First-principles data

Calculations on the (010) surface of Li2MnO2F in Cc (8.7 Å film) with MS2 (remark: doubtful: it includes the strain energy of another functional's geometry) yield a surface energy of 1.3 J/m².
Calculations on the (11-20) surface of ThCd2 in P6/mmm (7.5 Å film) with r2SCAN yield a work function of 4.0 eV.
Calculations on the (110) surface of BiNbTe4 in Imma (5.7 Å film) with HSE06 yield an ionization energy of 4.9 eV.
Calculations on RuIr in R-3m, rhombohedral with LDA yield a density of states within about 0.2 eV of the Fermi level of 0.916 states/eV per atom and a mean Fermi velocity of 6.921 10⁵ m/s.
With HSEsol, we obtain for ScCuS2(11-20) surface in P3m1, trigonal (d_slab = 3.7 Å) an ionization energy of 6.1 eV.
Calculations on ScAl2In3N6 in P2/m, monoclinic with r2SCAN (remark: doubtful: the cell and its end members may not have kept one structure) yield an energy of mixing from ScInN2 and AlInN2 in the P2/m structure of 49.31 meV/atom.
Calculations on the (10-10) surface of Fe3Co3NiPd2 in P31m (3.8 Å film) with PET-OMat-S (machine-learned potential) yield a surface energy of 1.9 J/m².
With r2SCAN+rVV10, we obtain for SnGeSeTe in Pm a lattice constant a of 4.723 Å, a lattice constant b of 4.105 Å and a lattice constant c of 11.58 Å.
Calculations on a (010)-cut slab of iron diantimonide (roughly 13 Å in thickness, outermost Sb sites occupied by Sn) with PBE yield a mean distance to the nearest neighbour of 2.548 Å, a height between the outermost atoms of 11.25 Å and a distance from a replaced site to the nearest atom of the rest of the film of 2.542 Å.
With PBE, we obtain for Co2NiCu(100) surface in I4/mmm, tetragonal (d_slab = 5.1 Å) (remark: doubtful: it includes the strain energy of another functional's geometry) a surface energy of 2.1 J/m².
With PBEsol, we obtain for WGeSi(110) surface in I4mm, tetragonal (d_slab = 6.9 Å) a surface energy of 2.2 J/m².
With r2SCAN+rVV10, we obtain for a neutral N interstitial in MgHf2N3I in P4/mmm, tetragonal (pure-element reservoirs, 28-atom supercell) (remark: doubtful: it includes the strain energy of another functional's geometry) a formation energy of 1.7 eV.
With WC, we obtain for an atomically thin sheet of SnGeTe4 a density of states within about 0.4 eV of the Fermi level of 0.702 states/eV per atom.
Calculations on a neutral Ga-on-Mg antisite defect in inverse spinel magnesium gallium oxide in Imma, orthorhombic (pure-element reservoirs, 28-atom supercell) with vdW-DF2 (remark: doubtful: it includes the strain energy of another functional's geometry) yield a formation energy of 4.7 eV.
Calculations on MgCd2Te3(010) surface in Imm2, orthorhombic (d_slab = 20.6 Å) with r2SCAN+rVV10 yield a computed band gap of 2.0 eV.
With HSE06@PBE, we obtain for an atomically thin sheet of In2SeS in P3m1, trigonal (3 layers thick) (remark: doubtful) an ionization energy of 6.2 eV.